DFT results

- adlayer of Cl* on ScSi(010) (Sc/Si termination, c < a < b), 1.16 nm² cell: RPBE//rev-vdW-DF2 (remark: not checked against measurements; the program warned about an electronic state) mean reaction energy per adsorbate for forming the adlayer from Cl$_{2}$(g), at 0.9 nm⁻² -3.18 eV, mean reaction energy per adsorbate for forming the adlayer from Cl$_{2}$(g), at 3.4 nm⁻² -3.07 eV, mean reaction energy per adsorbate for forming the adlayer from Cl$_{2}$(g), at 5.2 nm⁻² -2.88 eV, mean reaction energy per adsorbate for forming the adlayer from Cl$_{2}$(g), at 6.9 nm⁻² -2.74 eV, mean reaction energy per adsorbate for forming the adlayer from Cl$_{2}$(g), at 7.7 nm⁻² -2.53 eV
- beta-Ga2O3 (C2/m), Be on Ga's site next to Cl on O's site, charge 0, at a 4-fold site of Ga and a 3-fold site of O, Cs symmetry: RPBE at r2SCAN's lattice interatomic distance d_Be–O from the defect Be, averaged over 3 adjacent O atoms 1.601 Å
- CuAu-I ordered In$_{0.5}$Ga$_{0.5}$As, O$_{As}$, In and Ga in alternate (001) planes (the real alloy is mostly random), charge +1, atom: Ga with 1 O at 1.94 Å and 3 As at 2.47 to 2.53 Å, 1.9 Å from the defect: r2SCAN ΔSCF (remark: such values missed their lab check, which had only other elements; one k-point can split like atoms by about 0.3 eV) initial-state component of the gallium 2p XPS chemical shift, referenced to the defect-free host 0.18 eV, core-hole screening component of the gallium 2p XPS chemical shift vs. the defect-free crystal 0.19 eV
- silicon substituted on the hafnium site at the 180° domain wall on (110) in ferroelectric Pca2_1 HfO$_{2}$, with the tetragonal pattern reversed and the polar layers in register, charge 0, defect at (0, 0, 0) of the non-polar parent's cell, one defect per 73 Å² of wall, wall moving with oxygen crossing the cation plane: PBEsol on r2SCAN+rVV10 geometries (remark: not checked against measurements; depends on the cell's width) maximum cumulative energy rise as the domain wall passes the defect, easier direction 0.753 eV, overall barrier to wall passage through the defect, higher-barrier direction 0.925 eV, intrinsic domain-wall motion barrier (no defect) for the same wall area 0.276 eV
- CH3N(C)CH2CO adsorbed on Ni(111): rev-vdW-DF2 shortest C–Ni bond length between adsorbate and surface 1.80 Å, shortest O–Ni bond length between adsorbate and surface 1.95 Å, length of the longest C-N bond within the adsorbed species 1.46 Å, d(C–C) in the adsorbate 1.53 Å, r(C–O) within the adsorbate 1.28 Å
- TiN(111), with a full layer of O in the places of the next N, and H on one O in three versus amorphous SiO2 with 4.1 OH per nm², initial uptake of bis(cyclopentadienyl)dihydridomolybdenum with no inhibitor, precursor at 10 Pa: transition-state theory on optB88-vdW//r2SCAN+rVV10 (no better than guessing on published processes) (remark: r2SCAN+rVV10 missed its lab check on sticking probabilities; first steps on ideal surfaces, not a film's selectivity; one patch of a glass that a learned potential made; the limits are for a further step that takes 1 s or no time; the slab has a lower form; this approach missed its lab check on selectivity; uptake on SiO2 may be too high; uptake on oxidised TiN is rough) lower bound on log10 of the oxidized TiN:SiO$_{2}$ uptake-rate ratio at 150 °C -5.9, lower bound on log10 of the oxidized TiN:SiO$_{2}$ uptake-rate ratio at 250 °C -4.6, upper limit of the base-10 logarithm of the uptake rate on oxidised TiN relative to SiO$_{2}$ at 150 °C -3.0, upper limit of the base-10 logarithm of the uptake rate on oxidised TiN relative to SiO$_{2}$ at 250 °C -2.5
- NH$_{2}$/NH-terminated amorphous Si$_{3}$N$_{4}$ (4.3 NH$_{2}$/nm², 4.3 NH/nm²), RuO4 adsorbed on a full inhibitor layer of CF3COOH (bound by CF3COOH + NH2* → C2O2F3* + NH3; 3.4 per nm²), 1.16 nm² cell: optB88-vdW//r2SCAN+rVV10 (remark: not checked against measurements; one patch of a glass that a learned potential made; the slab has a lower form) adsorption energy for molecular (undissociated) adsorption, negative if favourable -0.63 eV
- FSG (SiOF) with 7 at.% F (modeled as Si$_{36}$F$_{8}$O$_{68}$), one H2 molecule: r2SCAN on r2SCAN+rVV10 geometries (remark: not checked against measurements; the glass is a bond-switching model) energy barrier for permeation from the gas phase to the highest saddle point on the most favourable path through the glass, median across 5 simulation cells 0.28 eV, median diffusion activation energy E$_{D}$ (5 cells, maximum along the most favourable pathway through the glass, measured from the most stable site) 0.32 eV
- amorphous InGaZnO4 of low density (4.75 g/cm³), Ga atom (bonded to 4 O; 2.95 Å from the defect) at interstitial H (charge -1; as H on metal; nearest metals Zn at 1.7 Å, In at 2.2 Å, In at 2.2 Å, Ga at 2.9 Å and In at 3.3 Å): r²SCAN (remark: not checked against measurements; a learned potential made the glass; usually not the lowest form at this charge; includes a lasting rearrangement of the glass; without the cell's charged background, about 0.2 eV higher per unit of positive charge; with the core hole its sign may differ) initial-state Ga 1s binding energy relative to the average for gallium in the defect-free film -0.43 eV, Ga 1s binding energy shift in the initial-state approximation, relative to the same atom without the defect -0.17 eV
- Ir substituting for Al at the IrAl(110)/Ta-terminated WC-type TaN(0001) coincidence interface, one antisite atom per 1.14 nm², matched at 9:16 surface cells, rotated by 5.9°, TaN strained by -0.4% and -4.2%: r²SCAN (remark: not checked against measurements; an idealized interface, with no sites tried inside the TaN) solute segregation energy to the energetically preferred site from a substitutional site in bulk IrAl (negative if bound) -2.52 eV
- pristine Ir(111), Cl atom (in BCl2; bonded to B) of reacted BCl3 (split into BCl2 (on Ir) and Cl (on Ir)), coverage 0.98 per nm²: r2SCAN on r2SCAN+rVV10 geometries (remark: other products may be lower) net Bader charge of the chlorine atom in the ground state -0.71 e, atoms-in-molecules (AIM) charge on Cl with the core vacancy present and its charge counted -0.04 e, screening electrons gained by the adsorbate with the core hole (Bader count, which overstates charge transfer) 0.71
- 2×1-reconstructed clean Si(001), reaction Si2H6(g) → Si2H5* + H* (dissociative adsorption) at facing atoms of two dimer rows (bare Si and bare Si), 2.36 nm² cell: rev-vdW-DF2//r2SCAN+rVV10 (remark: not checked against measurements; a state with two lone dangling bonds may have a lower, spin-polarized form) reaction energy relative to the separated reactants -1.92 eV
- a-GaZnO (Ga:Zn = 5:1), O atom (bonded to 3 Ga; 2.85 Å from the defect) at an O vacancy holding two H (charge +2; as one H on metal and a hydroxyl; the missing O was bonded to 3 Ga; nearest metals Ga at 1.8 Å, Ga at 1.9 Å, Ga at 2.2 Å, Ga at 3.4 Å and Ga at 3.7 Å): HSE06 on r2SCAN geometries (remark: such values missed their lab check; a learned potential made the glass) C_Q(¹⁷O) 5.02 MHz
- supported Ta_3 cluster on 1L HfS$_{2}$ (1T polytype), unreacted with the surface: rev-vdW-DF2 (remark: the same calculation in r2SCAN+rVV10 missed its lab check; a much lower form may have been missed; rests on an intact structure that is metastable against reacting with the surface) energy of the heaped or upright form less the flat-lying form 0.13 eV
- reaction Ni(dmap)2(g) + 2 SiH4(g) → NiSi2(s) + CH3N(CH3)CH2C(CH3)O(g) + CH3CHCH2(g) + CH3NCH2(g) + 4 H2(g) + H2O(g), dmap: 1-dimethylamino-2-propoxide: optB88-vdW//rev-vdW-DF2 (remark: this method missed its lab check, putting depositions too far uphill) ΔE$_{rxn}$ (electronic) 0.52 eV, free energy change of the reaction at 200 °C, 1 bar of each gas -3.67 eV, free energy change of the reaction at 300 °C, 1 bar of each gas -4.46 eV, free energy change of the reaction at 400 °C, 1 bar of each gas -5.25 eV
- gas-phase reaction cyclo[C(CH2CH3)CH2CH2CH2CH] → cyclo[C(CH2)CH2CH2CH2CH] + CH3: a collision-limit estimate on PBE0-D3(BJ) with Lindemann falloff (remark: not checked against measurements) lg(k$_{upper}$ / s⁻¹) at 300 °C, 100 Pa of N$_{2}$ -8.7
- Al single atom + V_S(top) in free-standing 1H-NbS$_{2}$ monolayer, where it lands from above: rev-vdW-DF2 (remark: the same calculation in r2SCAN+rVV10 missed its lab check) atom height above the monolayer mid-plane 1.98 Å
- the aqueous cleavage of the Si-O bond of Si(OSiH3)2(OCH3)-OSiH3 (a cluster model of SiO2) by HF, 3 further explicit waters, etchant at 1 mol/L, associative path: ωB97M-V/SMD//B3LYP-D4 (remark: this method missed its lab check) Gibbs free energy of association of the separated reactants into the reactant complex at 25 °C 30.1 kJ mol⁻¹, activation free energy ΔG‡ from the isolated reactants to TS1 at 25 °C (H transfer with formation of the Si-F bond) 65.6 kJ mol⁻¹, ΔG for forming the first intermediate, an adduct, from the separate reactants at 25 °C 51.8 kJ mol⁻¹, second-intermediate free energy referenced to the free reactants (adduct, 25 °C) 44.7 kJ mol⁻¹, G(product complex) − G(separated reactants) at 25 °C 27.4 kJ mol⁻¹
- strontium–bismuth neutral-atom pair in isolation, lowest electronic state found, the interaction energy over the bare nuclei's repulsion: scalar-relativistic r2SCAN (remark: not checked against measurements; lacks spin-orbit coupling, which matters here) Coulomb screening function at an internuclear distance of 1.8 Å 0.000604, Coulomb screening function at an internuclear distance of 2 Å 0.000312, Coulomb screening function at an internuclear distance of 2.2 Å 0.000139, Coulomb screening function at an internuclear distance of 2.4 Å 4.24e-05, Coulomb screening function at an internuclear distance of 2.6 Å -1.82e-05, Coulomb screening function at an internuclear distance of 2.8 Å -5.69e-05
- one Cu atom on free-standing monolayer 1T-HfS2 with two S vacancies, one in each face and as close as they can be: rev-vdW-DF2 on r2SCAN+rVV10 geometries (remark: the same calculation in r2SCAN+rVV10 missed its lab check) adsorption energy at the most stable site, relative to the isolated atom (positive = bound) 3.42 eV, transition-state energy for penetration relative to the free atom -2.61 eV, energy of the lowest-energy site referenced to the adatom on the pristine sheet -0.88 eV, relative energy of the pass-through transition state (zero: adatom on pristine sheet) -0.08 eV
- gas-phase dissociation ZrF4(CO)⁺ (in loosely held pieces) → ZrF4⁺ + CO: ωB97M-V//ωB97X-D3(BJ) (remark: not checked against measurements; DFT may falsely share the charge between the ion's pieces) dissociation energy at 0 K 1.83 eV
- hydrogen-passivated Si$_{0.5}$Ge$_{0.5}$(100)-2×1 surface (one H on each dimer atom), O atom (in OH; bonded to H, and to Si of the surface; one of 2 alike) of reacted H2O2 (split into 2 × OH (on Si)), coverage 0.82 per nm²: HSE06 ΔSCF on r2SCAN+rVV10 geometries (remark: not checked against measurements; one random arrangement of the alloy; other products may be lower) O 1s XPS chemical shift vs. O bonded to both H and O in the free H$_{2}$O$_{2}$ molecule -4.28 eV
- aqueous [Y(H3SiO4)(H2O)7]²⁺, dodecahedral, singlet, ligand bound by 1 O, protonated at O ×3; ligand, in any protonation state: silicate: B3LYP-D4/C-PCM with 12 explicit outer waters ⟨r(Y–O_lig)⟩ 2.252 Å, average Y–O$_{w}$ bond distance 2.458 Å, total number of HBs donated to the outer solvating waters 13, total number of HBs accepted from the outer solvating waters 7
- reaction Al(C2H5)(dmap)* → Al(dmap)* + C2H5* on Al/Ni-terminated NiAl(110), dmap: 1-dimethylamino-2-propoxide: r2SCAN+rVV10//rev-vdW-DF2 (remark: the same calculation in rev-vdW-DF2 missed its lab check) activation barrier relative to the adsorbed reactant 1.02 eV